DFT results

LaAgGa₆ intermetallic (P4/mmm) by DFT-r2SCAN -> principal EFG component V_zz at the Ag site 2.15 ×10²¹ V/m², asymmetry parameter of the electric field gradient at Ag 0.00
barium platinum copper antimonide (Ba₂Pt₄CuSb₃) (P4̄m2), 121Sb Mössbauer spectrum by DFT-r2SCAN -> average Mössbauer isomer shift (IS) referenced to InSb 1.25 mm/s
copper tantalum vanadium telluride (Cu₆TaVTe₈) (P4̄m2) by r2SCAN+rVV10 -> DOS effective mass m_d* of the conduction band 1.4 m_e, 300 K effective density of conduction-band states N_C 4.1e+19 cm^-3, energy separation between the two lowest conduction bands 0.03 eV, m_h* 0.56 m_e, m_dh* 1.2 m_e, effective density of states in the valence band at room temperature 3.2e+19 cm^-3
Ca₃Pd₂Cu₇ intermetallic (R3̄m) by DFT-r2SCAN -> Fermi-level DOS projected onto Ca 3d orbitals (per eV per Ca atom) 0.38, Fermi-level DOS projected onto Pd 4d orbitals (per eV per Pd atom) 0.17, Fermi-level DOS projected onto Cu 3d orbitals (per eV per Cu atom) 0.12
iridium tin germanide (Ir₄Sn₃Ge) (Pm) by DFT-r2SCAN -> atomic volume 18.5 Å³ per atom
AsSbSr (Cm) by r2SCAN+rVV10 -> N(E_F) with SOC 0.16 per eV per atom
Y3Bi2Se (Immm) by r2SCAN+rVV10 -> N(E_F) with SOC 0.33 per eV per atom
NbPd4Au (C2/m) by DFT-r2SCAN -> interband contribution to ε_2 at 0.5 eV 82, interband contribution to ε_2 at 0.75 eV 47, interband contribution to ε_2 at 1 eV 43, interband contribution to ε_2 at 1.25 eV 43, interband contribution to ε_2 at 1.5 eV 38, interband contribution to ε_2 at 2 eV 28
TiMoCo₆ intermetallic (Pmm2) by DFT-r2SCAN -> worst-axis resistivity scaling figure of merit ρ_0 × λ 28.3 ×10⁻¹⁶ Ω m²
HfZrSnC (P-3m1) by DFT-r2SCAN -> unscreened Drude plasma energy 4.96 eV, lowest principal unscreened plasma frequency 3.53 eV, lowest plasmon energy 17.13 eV, fraction of incident sunlight absorbed by an opaque specimen 46 %, light transmittance τ_v of a 10 nm layer 27 %, hyperbolic spectral bandwidth Δ(ħω) 0.00 eV
iron cobalt aluminum carbide (FeCo₂AlC) (P4/mmm) by DFT-r2SCAN -> mean Fe Bader volume 12.1 Å³, mean Co Bader volume 12.2 Å³, mean Al Bader volume 7.4 Å³, mean C Bader volume 7.9 Å³
barium yttrium gallium telluride (Ba₂YGaTe₅) (Cmc2₁) by r2SCAN+rVV10 -> mean Ba Bader volume 28.3 Å³, mean Y Bader volume 16.6 Å³, mean Ga Bader volume 18.1 Å³, mean Te Bader volume 45.4 Å³